Computed values

Task: estimate the HSE06 + spin-orbit coupling result for p-type carriers in Bi2OSe2 (No. 129).
Answer: Seebeck coefficient S at T = 600 K and doping concentration 1e+18 cm⁻³ 184 μV K⁻¹, Seebeck coefficient S at T = 600 K and doping concentration 1e+19 cm⁻³ 342 μV K⁻¹, Seebeck coefficient S at T = 600 K and doping concentration 1e+20 cm⁻³ 158 μV K⁻¹ and Seebeck coefficient S at T = 600 K and doping concentration 1e+21 cm⁻³ 85 μV K⁻¹

Q: What does r2SCAN give for Zr(SO4)2 (Pnma)?
A: The percent change in lattice parameter a per 1% change in volume is 0.32, the per cent change in b-axis length for a unit-cell volume change of 1 per cent is 0.28 and the percentage change in lattice constant c for a volume change of 1% is 0.40.